Simulation summary

Task: estimate the RPBE result for Zn at the symmetric Σ11 (113)[1-10] tilt GB in face-centered cubic Ir (boundary loaded with 1.17 solute atoms per nm²) (remark: the same calculation in r2SCAN missed its lab check).
Answer: segregation energy from its most stable site in bulk Ir (negative if bound) (most stable site) -0.23 eV